First-principles data

1. β-Al₀.₂₅In₀.₂₅Ga₁.₅O₃/β-Al₀.₅In₀.₂₅Ga₁.₂₅O₃ heterojunction on a (010) β-In₀.₂₅Ga₁.₇₅O₃ substrate: a dielectric-dependent hybrid with spin–orbit coupling (remark: this method failed a lab check: barrier for holes) hole barrier from the first layer into the second -0.0672 eV